B2 CuTi by r²SCAN (remark: doubtful) => net magnetic moment 0.47 μB/atom
Ga4PN2Sb (I-42m) by r²SCAN => computed band gap 0.00 eV
PbSe (Pm-3m) by LAK (remark: doubtful: it includes the strain energy of another functional's geometry) => energy relative to the Cmcm structure 265.3 meV/atom
Y2NF2Br (#187) by LDA => formation energy -3.03 eV/atom
Cd2SeTe (#160) by PBEsol => volume 31.2 Å³/atom
Hg2SO4 (#13), ε_biax = -2% in the (001) plane by PBE0@PBE => computed band gap 3.95 eV
LuInGa2O6 (#164) by r²SCAN => mean electron effective mass 0.29 m_e
Li2ZnZrH8 (#2), at 5 gigapascals by SCAN => computed band gap 2.18 eV
TiIrO4 (#47), under uniaxial strain of +2% in the [010] direction by PBE => volume 11.0 Å³/atom
ScAl3C3 (#194), under uniaxial strain of +1% in the [0001] direction by PBEsol => energy relative to the unstrained cell 0.971 meV/atom, uniaxial stress, positive in tension 2.813 GPa
SnMoS2Se2 (#8) by r²SCAN => density of states within about 0.2 eV of the Fermi level 0.326 states/eV per atom
HfTi3Si4 (#47) by r2SCAN+D3(BJ) => computed band gap 0.00 eV
Cs4ZnCl6 (#229), under uniaxial strain of -3% in the [001] direction by HSE06@PBE => computed smallest direct gap 5.349 eV
HfAuAl (#216) by PBEsol (remark: doubtful) => hole mass (harmonic mean over directions) 0.256 m_e
CuCdS2 (#115), at 4 gigapascals by RPBE => volume 21.2 Å³/atom
Ti2S3Se, sheet by rSCAN (remark: doubtful) => density of states within about 0.2 eV of the Fermi level 0.129 states/eV per atom